DFT results

* Sr2TiIrO6 (C2/m, no. 12): PBEsol density of states within about 0.2 eV of the Fermi level 0.428 states/eV per atom